crystal & symmetry & system & functional & remark & E$_{form}$ [eV] \\
\hline
HfTaS2Te2 & P3m1 & V_Te[0] (next to 3 Ta), 24 atoms per supercell, pure elements as reference & HSE06+D3(BJ) & doubtful: it includes the strain energy of another functional's geometry & 1.87 \\